Calculated properties

| Crystal | Space group | Method | Result |
|---|---|---|---|
| monoclinic As2CuO6 | C2/m, No. 12 | r²SCAN | average on-site force constant of Cu 136 N/m; average on-site force constant of As 589 N/m; average on-site force constant of O 286 N/m |
| α-Al2O4Sr | - | r²SCAN | average linear TEC at T = 1000 K 9.6 ppm/K; average linear TEC at T = 1300 K 9.7 ppm/K |